DFT results

[SevenNet-0 (machine-learned potential)] triclinic Cd4Hf3SnO12 [P-1]: polycrystalline transverse sound velocity = 2.904 km/s, elastic Debye temperature θ_D = 414.4 K
[PET-MAD-S 1.6 (machine-learned potential)] monoclinic Cd2Sn2Bi3Sb [C2]: polycrystalline transverse sound velocity = 1.520 km/s, elastic Debye temperature θ_D = 151.6 K
[SevenNet-0 (machine-learned potential)] orthorhombic Ba3ScAlO6 [Cmcm]: polycrystalline transverse sound velocity = 2.845 km/s, elastic Debye temperature θ_D = 374.3 K
[PET-OMat-S (machine-learned potential)] orthorhombic Ca2Cu8Sb3As [Amm2]: polycrystalline transverse sound velocity = 1.759 km/s, elastic Debye temperature θ_D = 226.1 K
[r2SCAN meta-GGA] ZrNbMo2Cr4C4 [I4mm]: polycrystalline transverse sound velocity = 4.519 km/s, elastic Debye temperature θ_D = 662.3 K
[DFT (PBEsol)] rhombohedral HfZrIrW3 [R3m]: polycrystalline transverse sound velocity = 2.332 km/s, elastic Debye temperature θ_D = 300.0 K
[MACE-MPA-0 (machine-learned potential)] Cu4In2SnBi [Pmm2]: polycrystalline transverse sound velocity = 1.506 km/s, elastic Debye temperature θ_D = 186.5 K
[DFT (PBEsol)] orthorhombic Ba2Sr3Ca [Amm2]: polycrystalline transverse sound velocity = 1.381 km/s, elastic Debye temperature θ_D = 122.7 K
[SevenNet-0 (machine-learned potential)] triclinic Cs2Ti2TeSe3 [P1]: polycrystalline transverse sound velocity = 1.125 km/s, elastic Debye temperature θ_D = 110.7 K
[PET-OMat-S (machine-learned potential)] IrNi6Cu3Ag2 [Immm]: polycrystalline transverse sound velocity = 2.319 km/s, elastic Debye temperature θ_D = 334.2 K
[SevenNet-l3i5 (machine-learned potential)] monoclinic Fe8CoRhPt2 [C2/m]: polycrystalline transverse sound velocity = 2.562 km/s, elastic Debye temperature θ_D = 368.3 K
[PET-OMat-S (machine-learned potential)] Al5N4P [Imm2]: polycrystalline transverse sound velocity = 5.654 km/s, elastic Debye temperature θ_D = 812.7 K